DD-PBE0 on HSE06 geometries predicts that a substitutional Sb impurity at the Al site (Sb_Al) in corundum (Al2O3) (charge -1, spin 1/2, about C3 symmetry, nucleus: Sb with 3 O at 2.08 Å, part of the defect and with the most spin) (remark: the isotropic part lacks core polarization) has a ¹²¹Sb Fermi contact hyperfine constant of -475 MHz and an anisotropic ¹²¹Sb hyperfine constant b (A∥ = a + 2b) of 682 MHz.